Q: What does r²SCAN+rVV10, corrected for spin-orbit coupling give for Hg<sub>3</sub>Bi<sub>2</sub>S<sub>2</sub>Cl<sub>8</sub> in C2/m?
A: The heat of formation is -0.88 eV per atom.

Task: estimate the HSE06 result for α-Mn<sub>3</sub>O<sub>4</sub> (remark: the highest polar mode's).
Answer: TO phonon wavenumber at the Brillouin zone centre 610 1/cm